Simulation summary

Q: What does r2SCAN+SOC give for Bi2SbSe4 (space group Imma, orthorhombic) (remark: doubtful: it includes the strain energy of another functional's geometry)?
A: The E_form is -0.22 eV atom⁻¹.

Task: estimate the SG4 result for NiCo2Ge2 (space group P4/mbm, tetragonal) (at 5 GPa).
Answer: volume per atom 11.6 Å³/atom

Task: estimate the HSEsol result for VCoGe2 (space group P4/nmm).
Answer: volume per atom 12.9 Å³/atom

Task: estimate the rev-vdW-DF2 result for W2TiMoS8 (space group P3m1, trigonal) (+0.8% biaxial strain in the (0001) plane).
Answer: volume per atom 18.5 Å³/atom

Task: estimate the LDA result for BaMgIn3 (space group I-4m2, tetragonal).
Answer: density of states within about 0.2 eV of the Fermi energy 0.322 states/eV per atom

Q: What does MACE-MPA-0 (machine-learned potential) give for Cd2SnO3 (space group P-3m1)?
A: The lowest zone-centre optic mode frequency (negative when imaginary) is -101.3 1/cm.

Task: estimate the GGA-PBEsol result for MgIn2GeN4 (space group Pmm2, orthorhombic).
Answer: E_form -0.07 eV atom⁻¹

Task: estimate the GGA-PBEsol result for MnCo2Al2Ga2 (space group P-4m2, tetragonal).
Answer: crystallographic density D_x 6.730 g/cc and average nearest-neighbor distance 2.425 Å

Task: estimate the r²SCAN result for ordered Hf0.5Ti0.5Au (space group C2/m, monoclinic) (+2.4% uniaxial strain along [100]).
Answer: computed E_gap 0.00 eV

Q: What does r²SCAN give for NaLuTe2 (space group P63/mmc)?
A: The compression modulus is 33 GPa.

Q: What does rVV10 give for WMo2Te6 (space group C2/m, monoclinic) (+1.2% biaxial strain in the (001) plane) (remark: doubtful: the average over energy may be far from the value at the Fermi level itself, and can even change the other way)?
A: The density of states within about 0.2 eV of the Fermi energy is 0.598 states/eV per atom.

Q: What does r²SCAN give for Cu2Au3Sb (space group Cmmm, orthorhombic)?
A: The computed E_gap is 0.00 eV.

Task: estimate the HSE12s result for CaNiBr6 (space group R-3, rhombohedral).
Answer: computed lowest direct bandgap 1.371 eV

Q: What does PET-OMAD-S (machine-learned potential) give for Ru2PtPdNi4 (space group Pmm2, orthorhombic) (+2% biaxial strain in the (010) plane, other dimensions held)?
A: The strain energy is 15.58 meV/atom and the mean biaxial stress (tension positive) is 9.668 GPa.

Task: estimate the GGA-PBEsol result for Hf2ZrGeS8 (space group Cmmm).
Answer: density of states within about 0.4 eV of the Fermi energy 0.266 states/eV per atom

Task: estimate the HSE result for Sr4ZnCdO6 (space group C2/m, monoclinic).
Answer: lattice constant a 5.350 Å, b lattice parameter 13.36 Å, cell length c 5.345 Å, crystallographic density D_x 5.494 g/cc, average nearest-neighbor distance 2.202 Å and β (conventional cell) 98.93 °

Q: What does MACE-MPA-0 (machine-learned potential) give for Ru3Ni2Co2 (space group R-3m, rhombohedral)?
A: The compression modulus is 233 GPa.

Q: What does GGA-PBEsol give for U2Ni3Al (space group P6_3/mmc, hexagonal) (+2.4% uniaxial strain along [11-20])?
A: The volume per atom is 14.7 Å³/atom.

Task: estimate the WC result for CoAg6Al (space group P4/mmm, tetragonal) (+2.25% biaxial strain in the (001) plane).
Answer: magnetization M 0.00 Bohr magnetons per atom

Q: What does LDA give for Ni (space group Fm-3m) (+1.5% uniaxial strain along [111])?
A: The magnetization M is 0.58 Bohr magnetons per atom.
As measured, unstrained Ni (fcc, Fm-3m) has a saturation moment per atom of 0.61 μB (0 K).

Task: estimate the EAM (force field) result for W3Co4Ag (space group P3m1, trigonal) (remark: without LO-TO splitting).
Answer: highest phonon wavenumber at q = 0 (without LO–TO splitting) 270 1/cm

Task: estimate the optB88-vdW result for C12H12N2Te2 (space group P-1) (+3% uniaxial strain along [001]).
Answer: computed lowest direct bandgap 1.332 eV

Task: estimate the GGA-PBEsol result for NaInTe (space group Cmcm).
Answer: volume per atom 31.1 Å³/atom

Task: estimate the HSE result for RbIF6 (space group R-3m, rhombohedral).
Answer: computed E_gap 5.03 eV